First-principles data

| Compound | Symmetry | Method | Remark | Formation energy [eV per atom] |
|---|---|---|---|---|
| MoW3Se2Te6 | P3m1, trigonal | HSE06 | doubtful: it includes the strain energy of another functional's geometry | -0.3 |
| ZnCdSr2O2S2 | P3m1, trigonal | rVV10 | - | -1.9 |
| LiNi4Sb2 | R-3m | GGA-PBEsol | - | -0.2 |
| In2Pd2AgNi | P3m1, trigonal | HSE06 | - | -0.4 |
| Ge2SeTe | P21/m, monoclinic | r2SCAN+rVV10 | - | -0.1 |
| GeSi4C5 | P3m1 | RPA@r2SCAN | - | -0.2 |
| SnInAg2 | P21/m, monoclinic | HSE06 | doubtful: it relaxed to a cell whose proportions differ from the given one's by over 8% | 0.0 |
| Cs3Rb2AuBiSb | R3m | MS0 | - | -0.5 |